DFT results

formula & symmetry & method & remark & E_onset (direct absorption, α = 1/μm) [eV] & calculated optical absorption onset relative to Eg [eV] & E_onset (direct absorption, α = 10/μm) [eV] & direct absorption coefficient at 589 nm [per μm] & η_max of an ideal 0.5 μm thick solar cell (direct transitions only) [%] \\
\hline
Dion–Jacobson layered perovskite RbLaNb2O7 & #123 & r2SCAN shifted to the HSE06 gap & - & 4.33 & 1.26 & 5.12 & 0.00 & 0.2 \\
InTa(PO4)2(SO4) & #9 & r2SCAN shifted to the HSE06 gap & - & 5.16 & 0.08 & 5.55 & 0.00 & 0.0 \\
C17H18FeO & P1 & r2SCAN+rVV10 shifted to the HSE06 gap & - & 3.40 & 0.04 & 5.13 & 0.00 & 0.8 \\
CsRa2Co2F9 & #160 & r2SCAN+U shifted to the HSE06 gap & - & 6.05 & 0.89 & 7.11 & 0.00 & 0.0 \\
monoclinic CsHSO4 & - & r2SCAN shifted to the HSE06 gap & - & 8.81 & 1.37 & 9.34 & 0.00 & 0.0 \\
K2LiGeCl5 & #36 & r2SCAN+rVV10 shifted to the HSE06 gap & - & 4.08 & 0.22 & 4.14 & 0.00 & 0.0 \\
Na8OI3Br3 & R-3m & r2SCAN+rVV10 shifted to the HSE06 gap & - & 4.05 & 0.14 & 5.50 & 0.00 & 0.0 \\
Rb5ErHfMo6O24 & #167 & r2SCAN shifted to the HSE06 gap & 4f levels left out & 5.36 & 0.01 & 5.75 & 0.00 & 0.0 \\
KNbOBr2Cl2 & C2 & r2SCAN+rVV10 shifted to the HSE06 gap & - & 3.31 & 0.31 & 3.50 & 0.00 & 2.1 \\
C16H14ClNO4 & P-1 & r2SCAN+rVV10 shifted to the HSE06 gap & - & 2.90 & 0.03 & 3.47 & 0.00 & 5.5 \\
Ba2ScInS5 & Cmc21 & r2SCAN+rVV10 shifted to the HSE06 gap & - & 3.00 & 0.17 & 3.72 & 0.00 & 4.3 \\
NaLiHfCl6 & #163 & r2SCAN+rVV10 shifted to the HSE06 gap & - & 5.57 & 0.03 & 5.66 & 0.00 & 0.0 \\
Ag2ZnI4 & Pmn21 & r2SCAN shifted to the HSE06 gap + spin-orbit coupling & - & 3.04 & 0.07 & 4.19 & 0.00 & 4.2 \\
Ca3Ti2O7 & Pbcn & r2SCAN shifted to the HSE06 gap & - & 4.31 & 0.18 & 4.71 & 0.00 & 0.0 \\
C5H8N10 & #4 & r2SCAN+rVV10 shifted to the HSE06 gap & - & 4.64 & 0.01 & 5.21 & 0.00 & 0.0 \\
Er5O4(SeO3)2Cl3 & #12 & r2SCAN shifted to the HSE06 gap & 4f levels left out & 5.75 & 0.34 & 5.92 & 0.00 & 0.0 \\
CsFeInCl6 & #5 & r2SCAN+U+rVV10 shifted to the HSE06 gap & - & 3.57 & 0.03 & 5.30 & 0.00 & 0.5 \\
RaMg2(AsO4)2 & #148 & r2SCAN shifted to the HSE06 gap & - & 6.25 & 0.57 & 6.62 & 0.00 & 0.0 \\
Ba3CePu2O9 & P-3m1 & r2SCAN shifted to the HSE06 gap & - & 3.19 & 0.02 & 3.78 & 0.00 & 0.8 \\
PdS2O7 & #14 & r2SCAN shifted to the HSE06 gap & - & 3.60 & 0.03 & 3.65 & 0.00 & 0.9 \\
CsWAsO6 & #46 & r2SCAN shifted to the HSE06 gap & - & 4.09 & 0.27 & 4.35 & 0.00 & 0.0 \\
Nd2NF3 & #12 & r2SCAN shifted to the HSE06 gap & 4f levels left out & 4.69 & 0.65 & 4.96 & 0.00 & 0.0 \\
Ni2AlO2(BO3) & #55 & r2SCAN+U shifted to the HSE06 gap & - & 5.16 & 0.34 & 5.60 & 0.00 & 0.0 \\
RbCdAsCl6 & #149 & r2SCAN+rVV10 shifted to the HSE06 gap & - & 4.50 & 0.03 & 4.56 & 0.00 & 0.0 \\
C13H10N2O2 & P-1 & r2SCAN+rVV10 shifted to the HSE06 gap & - & 4.01 & 0.03 & 4.91 & 0.00 & 0.0 \\
GdMoO4Cl & #12 & r2SCAN shifted to the HSE06 gap & - & 4.50 & 0.58 & 5.07 & 0.00 & 0.0 \\
brannerite-type ZnV2O6 & C2/m & r2SCAN shifted to the HSE06 gap & - & 3.86 & 0.04 & 4.35 & 0.00 & 0.1 \\
KNa3Br4 & Cmmm & r2SCAN+rVV10 shifted to the HSE06 gap & - & 5.41 & 0.02 & 6.18 & 0.00 & 0.0 \\
Hg(BF4)Cl & #12 & r2SCAN+rVV10 shifted to the HSE06 gap & - & 4.38 & 0.42 & 4.93 & 0.00 & 0.0 \\
RbCaMnBr5 & C2/c & r2SCAN+U+rVV10 shifted to the HSE06 gap & - & 5.31 & 0.09 & 5.62 & 0.00 & 0.0 \\
double perovskite Sr2GdNbO6 & - & r2SCAN shifted to the HSE06 gap & - & 4.91 & 0.19 & 5.34 & 0.00 & 0.0 \\
AcGeF7 & #11 & r2SCAN shifted to the HSE06 gap & - & 9.07 & 0.26 & 9.75 & 0.00 & 0.0 \\